{"compound": "reduced-density amorphous InGaZnO4 (ρ = 5.53 g cm⁻³)", "system": "O atom (neighbours Ga at 1.83 Å (which has 4 O), Zn at 2.05 Å (4 O), In at 2.31 Å (4 O), In at 2.60 Å (6 O); 3.31 Å from the defect) at an O vacancy holding one H (charge 0; as H on metal; the missing O was bonded to 2 In and 1 Ga; nearest metals In at 1.7 Å, In at 2.1 Å, Ga at 2.9 Å, Zn at 3.0 Å and Ga at 3.1 Å)", "method": "HSE06 on r2SCAN geometries", "remark": "a learned potential made the glass; it may ionize in a larger cell; this form is never the stable one in HSE06", "net s spin on the atom (in its PAW sphere) [electrons]": 0.006, "net p spin on the atom (in its PAW sphere) [electrons]": 0.040}